Computed values

Task: estimate the r2SCAN+rVV10 result for RbOH·2H2O in Pmm2.
Answer: net moment 0.0 μB/atom

Q: What does DFT-PBE give for the lead yttrium fluoride Pb2YF7 in Immm, no. 71?
A: The net moment is 0.0 μB/atom.

Q: What does r2SCAN+rVV10 give for the thallium tin fluoride TlSnF3 in Pc, no. 7?
A: The net moment is 0.0 μB/atom.

Q: What does r2SCAN+U give for BeMnF4 in Pnma (remark: the magnetic order is undecided)?
A: The net moment is 0.0 μB/atom.